DFT results

r2SCAN+U gives perovskite sodium manganese trifluoride a modulus of rigidity of 29 GPa and a Young modulus of 76 GPa.
DFT-r2SCAN predicts that rhombohedral Bi$_{3}$Sn$_{3}$Ir$_{2}$ (space group R$\bar{3}$, #148) has a modulus of rigidity of 17 GPa and a Young modulus of 47 GPa.
DFT-PBE gives ReB2-type tungsten diboride (NM calculation) a modulus of rigidity of 260 GPa and a Young modulus of 611 GPa.
r2SCAN+rVV10 gives cubic RbI$_{2}$Cl (space group P2$_{1}$3, #198) a modulus of rigidity of 4.1 GPa and a Young modulus of 11 GPa.
r2SCAN+rVV10 predicts that Hg4B6O11 (space group C2) has a modulus of rigidity of 19.6 GPa and a Young modulus of 50.7 GPa.
r2SCAN+rVV10 predicts that trigonal PdAgTe$_{2}$ (space group P$\bar{3}$m1, #164) has a modulus of rigidity of 19 GPa and a Young modulus of 52 GPa.
r2SCAN+rVV10 gives RbBa2Ta3O10 (space group P4/mmm) a modulus of rigidity of 34 GPa and a Young modulus of 91 GPa.
DFT-PBE gives TaMoN2 (space group P63/mmc) a modulus of rigidity of 242.5 GPa and a Young modulus of 587 GPa.